First-principles data

DFT (r2SCAN) gives tetragonal P$_2$Ru$_2$Y in I4/mmm (sheared by +1.12% between the [100] and [001] axes) (remark: without LO-TO splitting) a top zone-centre optical mode of 415 cm-1.